Calculated properties

AbA-BcB-CaC-BcB stacked 4L WS2 (stacking written from the bottom layer up, anion sites capitalized) was studied in r2SCAN+rVV10 (remark: not checked against measurements), where its valence band maximum relative to the vacuum above (at Γ) equals -5.325 eV, its share of the valence band maximum on layer 1 from the bottom equals 6 %, its share of the valence band maximum on layer 2 from the bottom equals 35 %, its share of the valence band maximum on layer 3 from the bottom equals 47 %, its share of the valence band maximum on layer 4 from the bottom equals 12 % and its conduction band minimum relative to the vacuum above (at K) equals -4.043 eV.
An In atom (neighbours O at 2.07, 2.10, 2.10, 2.16 and 2.44 Å; nearest metal In at 3.13 Å; 3.77 Å from the defect) at interstitial H (charge +1; as a hydroxyl; nearest metals Ga at 2.6 Å, Zn at 2.7 Å, In at 2.7 Å, In at 3.0 Å and In at 3.0 Å) in amorphous InGaZnO4 (cooled at 270 K/ps) was studied in LAK on r2SCAN geometries (remark: such values missed their lab check, which had only other elements; a learned potential made the glass; includes a lasting rearrangement of the glass), where its quadrupole coupling C_Q of ¹¹⁵In equals 87 MHz and its field-gradient asymmetry η equals 0.51.
chromium substituting for aluminum at the 180-degree domain wall on (21-30) in wurtzite AlN (kinked IDB*, kink spacing 2½ cells, migrating by kink motion, charge state 0, one defect per 82 Å² of wall) was studied in r2SCAN+rVV10 (remark: not checked against measurements), where its barrier for the wall to step through the defect (easier direction) equals 0.830 eV, its barrier for the wall to step through the defect (harder direction) equals 0.838 eV, its highest overall climb for the wall to pass the defect (easier direction) equals 1.254 eV, its highest overall climb for the wall to pass the defect (harder direction) equals 1.298 eV and its barrier for the same area of wall without the defect equals 1.025 eV.
the reaction Ir(cyclo[CCH2CH2CHCHCH2CH2CH])(Cp)* → Ir(Cp)* + cyclo[CCH2CH2CHCHCH2CH2CH]* on Ir(211) was studied in rev-vdW-DF2 (remark: this method missed its lab check; the barrier may be far too high, as the path may not begin at the reactant's lowest pose), where its activation barrier from the adsorbed reactant equals 0.99 eV.
Within r2SCAN+rVV10, a free-standing (100) film of 8 cation layers cut from tetragonal (P42/nmc) ZrO2 (indexed on a 3.6 × 3.6 × 5.2 Å cell, with 1 × (3 O replaced by 2 N) on each face per 37 Å² cell) (remark: not checked against measurements; it may have no barrier to the lower form; only metastable) is found to have a spacing between cation layers 1 and 2 (counted from the surface, mean of both faces) of 1.660 Å, a spacing between cation layers 2 and 3 (counted from the surface, mean of both faces) of 1.696 Å, a spacing between cation layers 3 and 4 (counted from the surface, mean of both faces) of 1.918 Å and a spacing between cation layers 4 and 5 (counted from the surface, mean of both faces) of 1.708 Å.
wurtzite-type AlN with calcium substituted on 33.3% and tantalum on 16.7% of the cation sites (fully relaxed, single Al24Ca16Ta8N48 SQS, single domain) was studied in LDA (remark: not checked against measurements; functionals disagree widely), where its piezoelectric constant e33 equals 2.84 C/m².
the gas-phase reaction As(SMe)3 → As(SMe)2 + SMe was studied in PBE0-D3(BJ), where its As-S distance to the leaving ligand in the reactant equals 2.248 Å, its total Wiberg-Mayer bond order to the leaving ligand equals 0.95, its relaxed force constant of the bond that breaks equals 171 N/m, its Bader charge on the leaving ligand in the reactant equals -0.30 e and its electronic dissociation energy to unrelaxed fragments equals 252 kJ/mol.
Within B3LYP-D4/C-PCM, the third intermediate in the aqueous oxidation of the Ge-Sn bond of GeF3-SnH3 (a cluster model of GeSn) by H2O2 (3 further explicit waters, etchant at 1 mol/L, multistep oxidation; at this point: with the bond broken and nothing in its place) is found to have a Ge-Sn distance (bond to the leaving group) of 5.698 Å.
Within RPBE, S_Sc substitutional defect at the coincidence-site interface of Al3Sc(111) and N-terminated WC-structured TaN(0001) (one solute atom per 0.87 nm², with TaN strained -1.6% and -1.6% to fit a 1:4 surface-cell match at 0° rotation) (remark: the same calculation in r2SCAN missed its lab check; an idealized interface, with no sites tried inside the TaN; the conductor would break within itself first; the fracture surfaces are metastable) is found to have a Rice-Wang change in the work of separation per solute atom (negative if embrittling) (solute on the Al3Sc fracture surface) of -1.03 eV.
zincblende Zn0.67Mg0.33O with 8.33% Y and 4.17% charge-compensating vacancies on the cation sublattice (no applied stress, one SQS realization with cell contents Zn26Mg16Y4O48) was studied in r2SCAN+rVV10 (remark: not checked against measurements), where its lattice constant a equals 4.573 Å.
Within a collision-limit estimate on ωB97M-V//PBE0-D3(BJ) with Lindemann falloff, the gas-phase reaction C6H6 → cyclo[CCHCHCHCHCH] + H (remark: not checked against measurements) is found to have a log10 of an upper bound on the rate constant in s⁻¹ (300 °C, in 100 Pa of N2) of -25.5.
Within r2SCAN+rVV10, monoclinic P21/c Hf0.5Zr0.5O2 doped with 3.12% Si on the cation sites (no applied stress, one SQS realization with cell contents Zr16Hf15SiO64) (remark: not checked against measurements) is found to have a shortest edge of the pseudocubic cell of 5.105 Å, a middle edge of the pseudocubic cell of 5.169 Å and a longest edge of the pseudocubic cell of 5.313 Å.
An O atom (bonded to 1 Ga and 2 Zn at 1.83 to 1.91 Å) in amorphous InGaZnO_x (In/Ga/Zn molar ratio 2/2/1) (defect-free quenched configuration #6) was studied in r2SCAN with semicore states (remark: such values missed their lab check; a learned potential made the glass), where its quadrupole coupling C_Q of ¹⁷O equals 5.05 MHz.
A surface O atom (bonded to H and 3 La; 0.2 Å below the adsorbate-free surface's top heavy atom) beside the adsorbed product of the step O-H* + MoO2Cl2 → O-MoO2Cl* + HCl on hydroxylated hexagonal La2O3(0001), with 10.0 OH per nm² (coverage 0.83 per nm²) was studied in r2SCAN on r2SCAN+rVV10 geometries (remark: one of several forms of this termination; the surface is metastable, as it has a lower form; the product may have lower forms), where its Bader charge of O (ground state) equals -1.36 e.
Within r²SCAN, an In atom (bonded to 5 O; 3.02 Å from the defect) at interstitial H (charge -1; as a hydroxyl; nearest metals Ga at 2.5 Å, In at 2.7 Å, Ga at 2.8 Å, In at 3.0 Å and Zn at 3.1 Å) in amorphous InGaZnO_x (In/Ga/Zn molar ratio 1/1/2) (remark: such values missed their lab check, which had only other elements; a learned potential made the glass; the structure isn't a minimum in HSE06; metals trap two of the electrons, and in HSE06 such forms are almost never as stable as charge +1; includes a lasting rearrangement of the glass) is found to have a quadrupole coupling C_Q of ¹¹⁵In of 181 MHz and a field-gradient asymmetry η of 0.60.
Within rev-vdW-DF2//r2SCAN+rVV10, the reaction AlMe2(OiPr) → C5H12AlO* + H* (by C-H scission; AlMe2(OiPr) = isopropoxodimethylaluminium) on bare Ru(0001) (1.01 nm² cell) (remark: not checked against measurements) is found to have a reaction energy (from the separated reactants to the adsorbed products) of -2.98 eV.
The reaction SnH4(g) → SnH3* + H* (dissociative adsorption) at neighbouring atoms of two dimers in one row (bare Ge and bare Ge) on clean (001) surface of germanium with 2×1 periodicity (A = 2.56 nm² per surface cell) was studied in r2SCAN+rVV10, where its zero-point correction to the adsorption energy before reaction equals 0.03 eV and its zero-point correction to the reaction energy (from the separated reactants to the product) equals 0.05 eV.
Within RPBE on r2SCAN geometries, the γ-line for a rigid shift of 1/6[11-2] on the (111) plane of Al (Fm-3m) (3% out-of-plane tensile strain, with work against the resulting constant stress counted in the energy) (remark: not checked against measurements) is found to have a unstable stacking fault energy (relaxed only along the normal) of 116 mJ/m² and a fault energy after the whole slip (relaxed only along the normal) of 94.5 mJ/m².
the surface reaction MoOBr3_ads → MoOBr2_ads + Br_ads on Mo(110) with 8.9 × 10¹⁴ cm⁻² of preadsorbed C (in-plane cell area 1.12 nm²) was studied in optB88-vdW//rev-vdW-DF2 (remark: the same calculation in rev-vdW-DF2 missed its lab check on clean surfaces' barriers; the layer has a lower arrangement that the search missed; the surface itself rearranges; may include a further rebuilding of the surface; the clean surface was searched harder than the layer), where its energy of the transition state less that on the clean surface, both relative to the gas equals 0.00 eV.
the reaction CH3C(C)CH* → CH3CC* + CH* on Al/Co-terminated CoAl(110) was studied in harmonic transition-state theory on optB88-vdW//rev-vdW-DF2 (remark: the same calculation in rev-vdW-DF2 missed its lab check on barriers), where its log10 of the forward rate constant in s⁻¹ (200 °C) equals 5.6, its log10 of the forward rate constant in s⁻¹ (300 °C) equals 6.9, its log10 of the forward rate constant in s⁻¹ (400 °C) equals 7.8 and its log10 of the backward rate constant in s⁻¹ (300 °C, per site at unit coverages) equals 2.2.
Within r²SCAN, an O atom (bonded to 2 In, 1 Ga and 1 Zn; 3.24 Å from the defect) at an O vacancy holding two H (charge 0; as two H on metals; the missing O was bonded to 2 In and 1 Ga; nearest metals Ga at 1.8 Å, In at 2.1 Å, Zn at 3.0 Å, In at 3.2 Å and Zn at 3.4 Å) in amorphous In-Ga-Zn oxide (In:Ga:Zn = 5:1:6) (remark: not checked against measurements; a learned potential made the glass; includes a lasting rearrangement of the glass; with the core hole its sign may differ) is found to have an initial-state O 1s binding-energy shift (relative to its element's mean in the defect-free film) of -0.17 eV and an initial-state O 1s binding-energy shift (relative to the same atom without the defect) of -0.72 eV.
Within transition-state theory with Eckart tunneling on PBE0-D3(BJ)//ωB97X-D3(BJ), the gas-phase ligand exchange Pt(MeCp)(CH3)3 + SiH2Cl2 → Pt(MeCp)(CH3)2Cl + SiH2ClCH3 (remark: not checked against measurements; part of the path wasn't followed, so the barrier may be higher) is found to have a log10 of the rate constant in cm³ molecule⁻¹ s⁻¹ (100 °C, high-pressure limit) of -38.2, a log10 of the rate constant in cm³ molecule⁻¹ s⁻¹ (200 °C, high-pressure limit) of -33.5, a log10 of the rate constant in cm³ molecule⁻¹ s⁻¹ (300 °C, high-pressure limit) of -30.4 and a log10 of the rate constant in cm³ molecule⁻¹ s⁻¹ (400 °C, high-pressure limit) of -28.1.
An O atom (in ClMoO2; bonded to Mo, and to Zn of the surface) of reacted MoO2Cl2 (split into ClMoO2 (on F, O and Zn) and Cl (on Zn)) on fluorinated wurtzite ZnO(10-10), with 11.9 F per nm² (coverage 0.75 per nm²) was studied in PBEsol ΔSCF on r2SCAN+rVV10 geometries (remark: not checked against measurements; the surface is metastable, as it has a lower form; other products may be lower; less sure, as electrons probably drifted into a level that the hole pulls down), where its core-level O 1s binding-energy shift (relative to O bonded to Mo in gaseous MoO2Cl2) equals -0.71 eV.
Ru dissolved in Ta2N (P-31m) (chemical-potential range limited by precipitation of the pure elements or by vacancies forming spontaneously, without other compounds as competing phases) was studied in r²SCAN (remark: this method missed its lab check), where its equilibrium activation energy of diffusion by Ta vacancies, from its most stable site (Ta-rich) equals 5.37 eV and its equilibrium activation energy of diffusion by Ta vacancies, from its most stable site (N-rich) equals 3.83 eV.